Computed values

- tetragonal TlAgMgHgS4 [I-4, tetragonal], neutral silver vacancy, Ag-rich: r2SCAN formation energy 1.41 eV
- orthorhombic Ba4Sb2Te [Pbam, orthorhombic], neutral tellurium vacancy, Te-rich: r2SCAN+rVV10 formation energy 4.16 eV
- monoclinic YCu2ScS4 [P2_1/m, monoclinic], neutral sulfur vacancy, S-rich: r2SCAN formation energy 3.31 eV
- Ag4GaTa3O12 [R-3], neutral O vacancy, O-rich: r2SCAN formation energy 1.13 eV